Calculations on Ag2BaIn6 (P4/mmm) with r²SCAN yield a shear modulus μ of 14.2 GPa, a Young's modulus of 38.6 GPa, a Poisson's ratio of 0.36, a ρ of 7.23 g/cm^3, a bulk modulus −V(∂P/∂V) of 46.6 GPa and a universal anisotropy of 1.4. Calculations on calcite-type chromium(III) borate with r2SCAN+U shifted to the HSE06 gap yield a long-wavelength limit of the optical refractive index n_∞ of 1.97, a high-frequency dielectric constant of 3.90, a refractive index n (λ = 589 nm) of 2.01, a birefringence in the long-wavelength limit of 0.076, a birefringence Δn at 589 nm of 0.080 and an Abbe number of 35.